[r²SCAN + Landauer transport] boron at a Σ5 (001) twist boundary in body-centered cubic tungsten, interstitial impurity, 1.99 impurity atoms per nm² (remark: this method missed its lab check on pure metals' clean boundaries; may not be converged): RA_doped − RA_clean = -0.010 fΩ m², AR = 2.00 fΩ m², average electron reflection coefficient = 63.9 %, conductance per area from the Landauer formula = 0.3189 ×10¹⁵ S/m²
[LAK + Landauer transport] P at the [001] Σ17 (410) symmetric tilt GB in fcc Cu, solute in place of Cu, solute density per area 3.79 nm⁻² (remark: the same calculation in r2SCAN missed its lab check on pure metals' clean boundaries; may not be converged): RA_doped − RA_clean = 0.331 fΩ m², AR = 0.464 fΩ m², average electron reflection coefficient = 34.4 %, conductance per area from the Landauer formula = 0.7422 ×10¹⁵ S/m²
[LAK + Landauer transport] F at the Σ3(112)[11̄0] symmetric tilt GB in fcc Ir, solute in place of Ir, solute density per area 5.52 nm⁻² (remark: the same calculation in r2SCAN missed its lab check on pure metals' clean boundaries; may not be converged): RA_doped − RA_clean = 0.241 fΩ m², AR = 0.845 fΩ m², average electron reflection coefficient = 62.4 %, conductance per area from the Landauer formula = 0.7394 ×10¹⁵ S/m²
[PBEsol + Landauer transport] W on the Al site at the (112)[11̄0] symmetric tilt grain boundary of θ-CuAl₂, solute concentration per unit boundary area: 1.21 nm⁻² (remark: the same calculation in r2SCAN missed its lab check on pure metals' clean boundaries; may include another fault beside the boundary; a lower structure may exist; may not be converged): RA_doped − RA_clean = 0.3 fΩ m², AR = 0.816 fΩ m², average electron reflection coefficient = 45.6 %, conductance per area from the Landauer formula = 0.5590 ×10¹⁵ S/m²
[LAK + Landauer transport] Co at the Sc site of the Σ3 (112) symmetric tilt grain boundary about [11̄0] in L1₂ Al₃Sc, solute concentration per unit boundary area: 0.61 nm⁻² (remark: the same calculation in r2SCAN missed its lab check on pure metals' clean boundaries; may not be converged): RA_doped − RA_clean = 0.17 fΩ m², AR = 1.94 fΩ m², average electron reflection coefficient = 52.2 %, conductance per area from the Landauer formula = 0.2683 ×10¹⁵ S/m²
[LAK + Landauer transport] Sn on the Ni site at the Σ3 (111)[11̄0] symmetric tilt grain boundary of CsCl-type NiAl, solute concentration per unit boundary area: 3.52 nm⁻² (remark: the same calculation in r2SCAN missed its lab check on pure metals' clean boundaries; may not be converged): RA_doped − RA_clean = 0.428 fΩ m², AR = 1.15 fΩ m², average electron reflection coefficient = 55.3 %, conductance per area from the Landauer formula = 0.4826 ×10¹⁵ S/m²